DFT results

formula & system & method & remark & ⁷¹Ga quadrupole coupling constant (C_Q) [MHz] & η_Q \\
\hline
non-crystalline InGaZnO4 & Ga atom (bonded to 5 O; 2.34 Å from the defect) at an O vacancy holding two H (charge +2; as one H on metal and a hydroxyl; the missing O was bonded to 2 In, 1 Ga and 1 Zn; nearest metals In at 2.0 Å, Zn at 2.1 Å, Ga at 2.3 Å, In at 2.8 Å and Zn at 3.2 Å) & r²SCAN & such values missed their lab check; a learned potential made the glass & -12.0 & 0.58 \\